DFT results

HfZrN₂ (P6̄m2) (ε_biax = -1.5% in the (112̄0) plane) was studied in PBE, where its strain normal to the (11-20) plane equals 0.852 %.

Within PBE, Ti₃CN₂ (P3̄m1) (ε_biax = +1.5% in the (112̄0) plane) is found to have a strain normal to the (11-20) plane of -0.817 %.

Within PBEsol, CdSnO₃ (R32) (ε_biax = +1.6% in the (112̄0) plane) is found to have a strain normal to the (11-20) plane of -1.676 %.

2H delafossite CuInO₂ (ε_biax = +0.8% in the (112̄0) plane) was studied in PBEsol, where its strain normal to the (11-20) plane equals -0.824 %.

ScGaO₃ (P6₃/mmc) (ε_biax = -2.4% in the (112̄0) plane) was studied in r²SCAN, where its strain normal to the (11-20) plane equals 2.519 %.

Within PBEsol, Sn (P6₃/mmc) (ε_biax = +1.6% in the (112̄0) plane) is found to have a strain normal to the (11-20) plane of -1.118 %.

Within PBE, TaNbN₂ (P6̄m2) (ε_biax = +1% in the (112̄0) plane) is found to have a strain normal to the (11-20) plane of -0.613 %.

Within PBEsol, TlBPAs (R3m) (-2% biaxial strain in the (11-20) plane) is found to have a strain normal to the (11-20) plane of 2.014 %.

Within PBE, Ta₂NbCrN₄ (P3m1) (ε_biax = -1.5% in the (112̄0) plane) is found to have a strain normal to the (11-20) plane of 1.751 %.

α-Mg₃Sb₂ (ε_biax = +1% in the (112̄0) plane) was studied in r²SCAN, where its strain normal to the (11-20) plane equals -0.723 %.

Within PBEsol, Nb₄CN₃ (P3̄m1) (ε_biax = -1.6% in the (112̄0) plane) is found to have a strain normal to the (11-20) plane of 1.050 %.

Mg3Zn5S7Se (P3m1) (-1% biaxial strain in the (11-20) plane) was studied in PBEsol, where its strain normal to the (11-20) plane equals 0.969 %.

4H-SiC (P63mc) (-0.8% biaxial strain in the (11-20) plane) was studied in PBEsol, where its strain normal to the (11-20) plane equals 0.301 %.

RhCo (P6̄m2) (ε_biax = +1% in the (112̄0) plane) was studied in PBEsol, where its strain normal to the (11-20) plane equals -0.634 %.

Within PBE, LaCeCu₂Sn₂ (P3̄m1) (ε_biax = -1.5% in the (112̄0) plane) is found to have a strain normal to the (11-20) plane of 0.979 %.

Ca₂PbF₆ (P3̄m1) (ε_biax = -0.5% in the (112̄0) plane) was studied in PBE, where its strain normal to the (11-20) plane equals 0.529 %.

Within PBE, W4Cr (R-3m) (-3% biaxial strain in the (11-20) plane) is found to have a strain normal to the (11-20) plane of 2.551 %.

Within PBEsol, A-type Y₂O₃ (ε_biax = +2% in the (112̄0) plane) is found to have a strain normal to the (11-20) plane of -1.839 %.

Zr₂TlC (P6₃/mmc) (ε_biax = -3% in the (112̄0) plane) was studied in PBEsol, where its strain normal to the (11-20) plane equals 1.765 %.

Within PBEsol, δ-AuSn (P63/mmc) (-3% biaxial strain in the (11-20) plane) is found to have a strain normal to the (11-20) plane of 3.678 %.

hexagonal YPdAl (P-62m) (-2% biaxial strain in the (11-20) plane) was studied in PBE, where its strain normal to the (11-20) plane equals 2.338 %.

MgSnN₂ (P3m1) (ε_biax = +1.6% in the (112̄0) plane) was studied in PBE, where its strain normal to the (11-20) plane equals -1.036 %.

Within PBE, In₂GaAlSb₄ (P3m1) (ε_biax = -2.4% in the (112̄0) plane) is found to have a strain normal to the (11-20) plane of 1.791 %.

ZrMoN₂ (P3̄m1) (ε_biax = +0.5% in the (112̄0) plane) was studied in PBE, where its strain normal to the (11-20) plane equals -0.327 %.